Simulation summary

Crystal & Symmetry & Method & Result \\
\hline
LaPdGaSn & R3m & DFT (PBEsol) & orientationally averaged ρλ figure of merit 16.19 10⁻¹⁶ Ω m²; bulk resistivity × MFP, basal plane 14.23 10⁻¹⁶ Ω m²; ρλ product along [001] 22.37 10⁻¹⁶ Ω m²; Poisson's ratio (Voigt–Reuss–Hill average) 0.314; v$_L$ (polycrystal) 4.067 km/s; isotropic aggregate V$_S$ 2.118 km/s \\
CaTiNi$_2$ & P4/mmm & DFT (PBEsol) & orientationally averaged ρλ figure of merit 11.64 10⁻¹⁶ Ω m²; bulk resistivity × MFP, basal plane 10.25 10⁻¹⁶ Ω m²; ρλ product along [001] 15.99 10⁻¹⁶ Ω m²; Poisson's ratio (Voigt–Reuss–Hill average) 0.308; v$_L$ (polycrystal) 5.228 km/s; isotropic aggregate V$_S$ 2.751 km/s \\
MgTiCuIn & P4mm & DFT (PBEsol) & orientationally averaged ρλ figure of merit 14.07 10⁻¹⁶ Ω m²; bulk resistivity × MFP, basal plane 13.30 10⁻¹⁶ Ω m²; ρλ product along [001] 15.93 10⁻¹⁶ Ω m²; Poisson's ratio (Voigt–Reuss–Hill average) 0.280; v$_L$ (polycrystal) 4.795 km/s; isotropic aggregate V$_S$ 2.650 km/s \\
WRhCu2 & P4/mmm & DFT (PBEsol) & orientationally averaged ρλ figure of merit 7.314 10⁻¹⁶ Ω m²; bulk resistivity × MFP, basal plane 6.121 10⁻¹⁶ Ω m²; ρλ product along [001] 11.98 10⁻¹⁶ Ω m²; Poisson's ratio (Voigt–Reuss–Hill average) 0.400; v$_L$ (polycrystal) 4.809 km/s; isotropic aggregate V$_S$ 1.964 km/s \\
TiMoNi & I4mm & DFT (PBEsol) & orientationally averaged ρλ figure of merit 11.02 10⁻¹⁶ Ω m²; bulk resistivity × MFP, basal plane 9.528 10⁻¹⁶ Ω m²; ρλ product along [001] 16.06 10⁻¹⁶ Ω m²; Poisson's ratio (Voigt–Reuss–Hill average) 0.406; v$_L$ (polycrystal) 5.631 km/s; isotropic aggregate V$_S$ 2.245 km/s \\
TiIr$_2$Al & I4/mmm & DFT (PBEsol) & orientationally averaged ρλ figure of merit 15.75 10⁻¹⁶ Ω m²; bulk resistivity × MFP, basal plane 202.0 10⁻¹⁶ Ω m²; ρλ product along [001] 5.537 10⁻¹⁶ Ω m²; Poisson's ratio (Voigt–Reuss–Hill average) 0.283; v$_L$ (polycrystal) 5.579 km/s; isotropic aggregate V$_S$ 3.068 km/s \\
TiCu$_3$ & P4/mmm & DFT (PBEsol) & orientationally averaged ρλ figure of merit 7.420 10⁻¹⁶ Ω m²; bulk resistivity × MFP, basal plane 6.486 10⁻¹⁶ Ω m²; ρλ product along [001] 10.42 10⁻¹⁶ Ω m²; Poisson's ratio (Voigt–Reuss–Hill average) 0.362; v$_L$ (polycrystal) 5.155 km/s; isotropic aggregate V$_S$ 2.395 km/s \\
BaZn$_2$Si & R$\bar{3}$m & DFT (PBEsol) & orientationally averaged ρλ figure of merit 13.36 10⁻¹⁶ Ω m²; bulk resistivity × MFP, basal plane 12.47 10⁻¹⁶ Ω m²; ρλ product along [001] 15.59 10⁻¹⁶ Ω m²; Poisson's ratio (Voigt–Reuss–Hill average) 0.308; v$_L$ (polycrystal) 3.761 km/s; isotropic aggregate V$_S$ 1.983 km/s \\
ordered Ti$_{0.5}$Hf$_{0.5}$Ir & P4/mmm & DFT (PBEsol) & orientationally averaged ρλ figure of merit 9.770 10⁻¹⁶ Ω m²; bulk resistivity × MFP, basal plane 11.00 10⁻¹⁶ Ω m²; ρλ product along [001] 7.981 10⁻¹⁶ Ω m²; Poisson's ratio (Voigt–Reuss–Hill average) 0.339; v$_L$ (polycrystal) 4.665 km/s; isotropic aggregate V$_S$ 2.301 km/s \\
BaPdInGa & R3m & DFT (PBEsol) & orientationally averaged ρλ figure of merit 15.19 10⁻¹⁶ Ω m²; bulk resistivity × MFP, basal plane 13.75 10⁻¹⁶ Ω m²; ρλ product along [001] 19.22 10⁻¹⁶ Ω m²; Poisson's ratio (Voigt–Reuss–Hill average) 0.322; v$_L$ (polycrystal) 3.447 km/s; isotropic aggregate V$_S$ 1.768 km/s \\
Ag$_2$ZnGa & I$\bar{4}$m2 & DFT (PBEsol) & orientationally averaged ρλ figure of merit 10.50 10⁻¹⁶ Ω m²; bulk resistivity × MFP, basal plane 9.238 10⁻¹⁶ Ω m²; Poisson's ratio (Voigt–Reuss–Hill average) 0.393; v$_L$ (polycrystal) 3.774 km/s; isotropic aggregate V$_S$ 1.586 km/s; elastic Debye temperature θ$_D$ 212.8 K \\
Cu$_3$Ir & I4/mmm & DFT (PBEsol) & orientationally averaged ρλ figure of merit 12.63 10⁻¹⁶ Ω m²; bulk resistivity × MFP, basal plane 10.50 10⁻¹⁶ Ω m²; ρλ product along [001] 21.24 10⁻¹⁶ Ω m²; Poisson's ratio (Voigt–Reuss–Hill average) 0.367; v$_L$ (polycrystal) 4.778 km/s; isotropic aggregate V$_S$ 2.188 km/s \\
Ta$_2$CuAl & I4/mmm & DFT (PBEsol) & orientationally averaged ρλ figure of merit 10.90 10⁻¹⁶ Ω m²; bulk resistivity × MFP, basal plane 8.352 10⁻¹⁶ Ω m²; ρλ product along [001] 27.99 10⁻¹⁶ Ω m²; Poisson's ratio (Voigt–Reuss–Hill average) 0.333 \\
LaYSeS & R3m & DFT (PBEsol) & orientationally averaged ρλ figure of merit 20.16 10⁻¹⁶ Ω m²; bulk resistivity × MFP, basal plane 16.70 10⁻¹⁶ Ω m²; ρλ product along [001] 34.48 10⁻¹⁶ Ω m²; Poisson's ratio (Voigt–Reuss–Hill average) 0.297; v$_L$ (polycrystal) 4.871 km/s; isotropic aggregate V$_S$ 2.619 km/s \\
Hf$_2$TaNi & P4/mmm & DFT (PBEsol) & orientationally averaged ρλ figure of merit 9.873 10⁻¹⁶ Ω m²; bulk resistivity × MFP, basal plane 8.055 10⁻¹⁶ Ω m²; ρλ product along [001] 18.00 10⁻¹⁶ Ω m²; Poisson's ratio (Voigt–Reuss–Hill average) 0.365; v$_L$ (polycrystal) 3.958 km/s; isotropic aggregate V$_S$ 1.827 km/s \\
Ti$_2$Ru & P$\bar{3}$m1 & DFT (PBEsol) & orientationally averaged ρλ figure of merit 10.99 10⁻¹⁶ Ω m²; bulk resistivity × MFP, basal plane 10.24 10⁻¹⁶ Ω m²; ρλ product along [001] 12.89 10⁻¹⁶ Ω m² \\